compound, case, functional, remark, result
free-standing (101) slab of tetragonal (P42/nmc) ZrO2 with 6 cation layers, "indexed on a 3.6 × 3.6 × 5.2 Å cell, 1×2 cell, bare, doped with 1 Si for Zr per 91 Å² cell, dopants in the outermost cation layer", r2SCAN+rVV10, not checked against measurements, "average bond-vector distortion on doping, cation layer 1 counted from the dopant side 0.29 angstrom; average bond-vector distortion on doping, cation layer 2 counted from the dopant side 0.12 angstrom; average bond-vector distortion on doping, cation layer 3 counted from the dopant side 0.04 angstrom; average bond-vector distortion on doping, cation layer 4 counted from the dopant side 0.01 angstrom; average bond-vector distortion on doping, cation layer 5 counted from the dopant side 0.01 angstrom; average bond-vector distortion on doping, cation layer 6 counted from the dopant side 0.01 angstrom"
isolated slab with 6 metal-atom layers built from bulk P21/c ZrO2 in the (-111) orientation, "bare, doped with 2 Ga for Zr and 1 O vacancy per 44 Å² cell, dopants in the middle layers", r2SCAN+rVV10, not checked against measurements, "average bond-vector distortion on doping, cation layer 1 from the surface, two-face average 0.09 angstrom; average bond-vector distortion on doping, cation layer 2 from the surface, two-face average 0.14 angstrom; average bond-vector distortion on doping, cation layer 3 from the surface, two-face average 0.32 angstrom"
"unsupported 8-cation-layer slab model of the (01-12) surface of α-Al2O3 (corundum, R-3c)", "indexed on a 4.8 × 4.8 × 13.0 Å cell, 2×2 cell, bare, doped with 1 La for Al per 97 Å² cell, dopants in the second cation layer", r2SCAN+rVV10, not checked against measurements, "average bond-vector distortion on doping, cation layer 1 counted from the dopant side 0.14 angstrom; average bond-vector distortion on doping, cation layer 2 counted from the dopant side 0.18 angstrom; average bond-vector distortion on doping, cation layer 3 counted from the dopant side 0.08 angstrom; average bond-vector distortion on doping, cation layer 4 counted from the dopant side 0.05 angstrom; average bond-vector distortion on doping, cation layer 5 counted from the dopant side 0.02 angstrom; average bond-vector distortion on doping, cation layer 6 counted from the dopant side 0.01 angstrom"
"free-standing (0001) La2O3 slab (hexagonal, P-3m1) comprising 6 cation layers", "indexed on a 3.9 × 3.9 × 6.1 Å cell, 2×2 cell, bare, doped with 1 Lu for La per 53 Å² cell, dopants in the second cation layer", r2SCAN+rVV10, not checked against measurements, "average bond-vector distortion on doping, cation layer 1 counted from the dopant side 0.27 angstrom; average bond-vector distortion on doping, cation layer 2 counted from the dopant side 0.24 angstrom; average bond-vector distortion on doping, cation layer 3 counted from the dopant side 0.04 angstrom; average bond-vector distortion on doping, cation layer 4 counted from the dopant side 0.02 angstrom; average bond-vector distortion on doping, cation layer 5 counted from the dopant side 0.01 angstrom; average bond-vector distortion on doping, cation layer 6 counted from the dopant side 0.00 angstrom"
isolated slab with 6 metal-atom layers built from bulk P21/c HfO2 in the (-111) orientation, "with 2 H2O taken up on each face, doped with 1 Al for Hf and 1 interstitial H per 44 Å² cell, dopants in the middle layers", r2SCAN+rVV10, not checked against measurements, "average bond-vector distortion on doping, cation layer 1 from the surface, two-face average 0.01 angstrom; average bond-vector distortion on doping, cation layer 2 from the surface, two-face average 0.04 angstrom; average bond-vector distortion on doping, cation layer 3 from the surface, two-face average 0.15 angstrom"
"free-standing (0001) La2O3 slab (hexagonal, P-3m1) comprising 6 cation layers", "indexed on a 3.9 × 3.9 × 6.1 Å cell, 2×2 cell, bare, doped with 2 Sr for La and 1 O vacancy per 53 Å² cell, dopants in the middle layers", r2SCAN+rVV10, not checked against measurements, "average bond-vector distortion on doping, cation layer 1 from the surface, two-face average 0.10 angstrom; average bond-vector distortion on doping, cation layer 2 from the surface, two-face average 0.16 angstrom; average bond-vector distortion on doping, cation layer 3 from the surface, two-face average 0.26 angstrom"
freestanding rutile-type TiO2 (P42/mnm) nanosheet with (110) faces and a thickness of 6 cation layers, "2×1 cell, bare, doped with 1 La for Ti and 1 interstitial H per 38 Å² cell, dopants in the outermost cation layer", r2SCAN+rVV10, not checked against measurements, "average bond-vector distortion on doping, cation layer 1 counted from the dopant side 0.46 angstrom; average bond-vector distortion on doping, cation layer 2 counted from the dopant side 0.10 angstrom; average bond-vector distortion on doping, cation layer 3 counted from the dopant side 0.03 angstrom; average bond-vector distortion on doping, cation layer 4 counted from the dopant side 0.01 angstrom; average bond-vector distortion on doping, cation layer 5 counted from the dopant side 0.01 angstrom; average bond-vector distortion on doping, cation layer 6 counted from the dopant side 0.00 angstrom"
a free-standing (001) film of 6 cation layers cut from polar orthorhombic (Pca21) ZrO2, "polar axis c, 1×2 cell, with 2 × (OH⁻ added on the positive face and H⁺ added on the negative face), doped with 1 La for Zr and 1 F for O per 53 Å² cell, dopants in the middle layers", r2SCAN+rVV10, not checked against measurements, "average bond-vector change from doping in cation layer 1, counting from the positively polarized face 0.01 angstrom; average bond-vector change from doping in cation layer 2, counting from the positively polarized face 0.02 angstrom; average bond-vector change from doping in cation layer 3, counting from the positively polarized face 0.06 angstrom; average bond-vector change from doping in cation layer 4, counting from the positively polarized face 0.26 angstrom; average bond-vector change from doping in cation layer 5, counting from the positively polarized face 0.53 angstrom; average bond-vector change from doping in cation layer 6, counting from the positively polarized face 0.58 angstrom"
isolated slab with 6 metal-atom layers built from bulk P21/c Hf0.5Zr0.5O2 in the (-111) orientation, "Hf and Zr in alternate planes, bare, doped with 1 Y for Hf and 1 interstitial H per 44 Å² cell, dopants in the middle layers", r2SCAN+rVV10, not checked against measurements, "average bond-vector distortion on doping, cation layer 1 from the surface, two-face average 0.03 angstrom; average bond-vector distortion on doping, cation layer 2 from the surface, two-face average 0.04 angstrom; average bond-vector distortion on doping, cation layer 3 from the surface, two-face average 0.09 angstrom"
a free-standing (100) film of 6 cation layers cut from polar orthorhombic (Pca21) Hf0.5Zr0.5O2, "polar axis c, Hf and Zr in alternate planes, 1×2 cell, bare, doped with 1 Ta for Hf and 1 N for O per 51 Å² cell, dopants in the outermost cation layer at the face with the lower vacuum level before doping", r2SCAN+rVV10, not checked against measurements; the doped film is only metastable, "mean bond-vector displacement upon doping in cation plane 1, counted from the undoped film's higher-vacuum-level face 0.00 angstrom; mean bond-vector displacement upon doping in cation plane 2, counted from the undoped film's higher-vacuum-level face 0.01 angstrom; mean bond-vector displacement upon doping in cation plane 3, counted from the undoped film's higher-vacuum-level face 0.01 angstrom; mean bond-vector displacement upon doping in cation plane 4, counted from the undoped film's higher-vacuum-level face 0.03 angstrom; mean bond-vector displacement upon doping in cation plane 5, counted from the undoped film's higher-vacuum-level face 0.07 angstrom; mean bond-vector displacement upon doping in cation plane 6, counted from the undoped film's higher-vacuum-level face 0.10 angstrom"
a free-standing (101) film of 6 cation layers cut from anatase (I41/amd) TiO2, "2×1 cell, bare, doped with 1 Al for Ti and 1 F for O per 39 Å² cell, dopants in the middle layers", r2SCAN+rVV10, not checked against measurements, "average bond-vector distortion on doping, cation layer 1 from the surface, two-face average 0.01 angstrom; average bond-vector distortion on doping, cation layer 2 from the surface, two-face average 0.02 angstrom; average bond-vector distortion on doping, cation layer 3 from the surface, two-face average 0.07 angstrom"
free-standing (101) slab of tetragonal (P42/nmc) Hf0.5Zr0.5O2 with 6 cation layers, "indexed on a 3.6 × 3.6 × 5.2 Å cell, Hf and Zr in alternate planes, bare, doped with 1 La for Hf and 1 F for O per 45 Å² cell, dopants in the outermost cation layer", r2SCAN+rVV10, not checked against measurements; the doped film is only metastable, "average bond-vector distortion on doping, cation layer 1 counted from the dopant side 0.38 angstrom; average bond-vector distortion on doping, cation layer 2 counted from the dopant side 0.12 angstrom; average bond-vector distortion on doping, cation layer 3 counted from the dopant side 0.05 angstrom; average bond-vector distortion on doping, cation layer 4 counted from the dopant side 0.02 angstrom; average bond-vector distortion on doping, cation layer 5 counted from the dopant side 0.01 angstrom; average bond-vector distortion on doping, cation layer 6 counted from the dopant side 0.01 angstrom"
a free-standing (-111) film of 6 cation layers cut from monoclinic (P21/c) HfO2, "bare, doped with 1 Ti for Hf per 44 Å² cell, dopants in the second cation layer", r2SCAN+rVV10, not checked against measurements, "average bond-vector distortion on doping, cation layer 1 counted from the dopant side 0.05 angstrom; average bond-vector distortion on doping, cation layer 2 counted from the dopant side 0.08 angstrom; average bond-vector distortion on doping, cation layer 3 counted from the dopant side 0.02 angstrom; average bond-vector distortion on doping, cation layer 4 counted from the dopant side 0.01 angstrom; average bond-vector distortion on doping, cation layer 5 counted from the dopant side 0.00 angstrom; average bond-vector distortion on doping, cation layer 6 counted from the dopant side 0.00 angstrom"
free-standing (101) slab of tetragonal (P42/nmc) ZrO2 with 6 cation layers, "indexed on a 3.6 × 3.6 × 5.2 Å cell, bare, doped with 1 Al for Zr and 1 F for O per 45 Å² cell, dopants in the second cation layer", r2SCAN+rVV10, not checked against measurements, "average bond-vector distortion on doping, cation layer 1 counted from the dopant side 0.47 angstrom; average bond-vector distortion on doping, cation layer 2 counted from the dopant side 0.29 angstrom; average bond-vector distortion on doping, cation layer 3 counted from the dopant side 0.12 angstrom; average bond-vector distortion on doping, cation layer 4 counted from the dopant side 0.04 angstrom; average bond-vector distortion on doping, cation layer 5 counted from the dopant side 0.02 angstrom; average bond-vector distortion on doping, cation layer 6 counted from the dopant side 0.02 angstrom"
a free-standing (001) film of 6 cation layers cut from polar orthorhombic (Pca21) ZrO2, "polar axis c, 1×2 cell, with 2 × (OH⁻ added on the positive face and H⁺ added on the negative face), doped with 1 Sn for Zr per 53 Å² cell, dopants in the outermost cation layer at the polarization's negative face", r2SCAN+rVV10, not checked against measurements, "average bond-vector change from doping in cation layer 1, counting from the positively polarized face 0.00 angstrom; average bond-vector change from doping in cation layer 2, counting from the positively polarized face 0.00 angstrom; average bond-vector change from doping in cation layer 3, counting from the positively polarized face 0.00 angstrom; average bond-vector change from doping in cation layer 4, counting from the positively polarized face 0.01 angstrom; average bond-vector change from doping in cation layer 5, counting from the positively polarized face 0.03 angstrom; average bond-vector change from doping in cation layer 6, counting from the positively polarized face 0.06 angstrom"
free-standing slab model of the anatase (I41/amd) TiO2 (101) surface containing 6 cation layers, "2×1 cell, bare, doped with 2 Ga for Ti and 1 O vacancy per 39 Å² cell, dopants in the second cation layer", r2SCAN+rVV10, not checked against measurements, "average bond-vector distortion on doping, cation layer 1 counted from the dopant side 0.09 angstrom; average bond-vector distortion on doping, cation layer 2 counted from the dopant side 0.55 angstrom; average bond-vector distortion on doping, cation layer 3 counted from the dopant side 0.07 angstrom; average bond-vector distortion on doping, cation layer 4 counted from the dopant side 0.02 angstrom; average bond-vector distortion on doping, cation layer 5 counted from the dopant side 0.01 angstrom; average bond-vector distortion on doping, cation layer 6 counted from the dopant side 0.00 angstrom"